Calculated properties

r²SCAN run on Sr₂Au₆Ge₃ (space group P6̄2m) finished: Sr 4d partial density of states at the Fermi level per eV per Sr atom = 0.37, Au 5d partial density of states at the Fermi level per eV per Au atom = 0.12, Ge 4s partial density of states at the Fermi level per eV per Ge atom = 0.050, Ge 4p partial density of states at the Fermi level per eV per Ge atom = 0.63
r²SCAN run on CaAg (space group Cmcm) finished: Ca 3d partial density of states at the Fermi level per eV per Ca atom = 0.57, Ag 4d partial density of states at the Fermi level per eV per Ag atom = 0.029
r²SCAN run on Zr7Co2Pt2 (space group Imm2) finished: Zr 4d partial density of states at the Fermi level per eV per Zr atom = 1.03, Co 3d partial density of states at the Fermi level per eV per Co atom = 0.60, Pt 5d partial density of states at the Fermi level per eV per Pt atom = 0.24
r²SCAN run on Sc₃Zn₃O (space group Fd3̄m) finished: Sc 3d partial density of states at the Fermi level per eV per Sc atom = 0.99, Zn 3d partial density of states at the Fermi level per eV per Zn atom = 0.013, O 2p partial density of states at the Fermi level per eV per O atom = 0.014